First-principles data

Formula  System  Theory  Remark  Areal density of contacts from the film's O to the electrode's Ag [per nm²]  Shortest length of contacts from the film's O to the electrode's Ag [Å]  Mean length of contacts from the film's O to the electrode's Ag [Å]  Areal density of contacts from the film's Hf to the electrode's Ag [per nm²]  Shortest length of contacts from the film's Hf to the electrode's Ag [Å]  Mean length of contacts from the film's Hf to the electrode's Ag [Å]
short-circuited Ag(111)/HfO$_{2}$(001)/Ag(111) capacitor with a polar Pca2_1 film  8 cation planes thick, fcc Ag strained to fit the film, abrupt single-domain model, polarization counted from cubic fluorite, at the interface that the polarization points away from  r²SCAN+rVV10  not checked against measurements  11.5  2.12  2.30  19.1  3.33  3.55